Calculated properties

DFT (PBEsol) gives the band of the Al-O stretch of O bonded to three Al and Hf (mixed with the Hf-O stretch of O bonded to Al and Hf; symmetric Hf-O stretch of O bonded to three Al and Hf; one mode per cell) at the reacting site after the step HfCl3* → HfCl2* + Cl* (earlier: HfCl4 dissociates at its bond to Cl) on adsorbate-free α-Al2O3(0001) (slab model with a cell area of 1.4 nm²) (remark: not checked against measurements; other bonds also changed, which the equation doesn't show; the product may have lower forms; rough, from few k-points) an IIR per cell (in-plane, x + y) of 34 km/mol.
DFT (PBEsol) predicts that the band of the O-H stretch of weakly hydrogen-bonded OH bonded to Si (the higher in wavenumber of 2 such; 3 modes per cell) at the reacting site before the step O-H* + HfI4 → O-HfI3* + HI on (101) surface of α-cristobalite SiO2 with 4.9 Q³ silanols/nm² (slab model with a cell area of 1.6 nm²) (remark: not checked against measurements) has an IR intensity per cell from the dynamic dipole normal to the surface of 4.5 km/mol.
r2SCAN+rVV10 gives the band of the antisymmetric deformation of CH3 bonded to three Mo (2 modes per cell) at the reacting site before the step Me* + H* → CH4 (earlier: CH4 dissociates at a bond to H) on clean Mo(110) (slab model with a cell area of 1.1 nm²) (remark: not checked against measurements) an IR intensity per cell from the dynamic dipole normal to the surface of 2.3 km/mol.
DFT (PBEsol) gives the band of the O-H stretch of weakly hydrogen-bonded OH bonded to Ga (one mode per cell) at the reacting site before the step O-SiH2(NHtBu)* + H2O → O-SiH2(OH)* + tBuNH2 (earlier: SiH2(NHtBu)2 binds at O-H and loses NHtBu as tBuNH2) on amorphous InGaZnO4 surface with 6.9 OH groups per nm² (slab model with a cell area of 1.2 nm²) (remark: not checked against measurements; one small patch, and a learned potential made the glass; rough, from few k-points) an IIR per cell (in-plane, x + y) of 160 km/mol.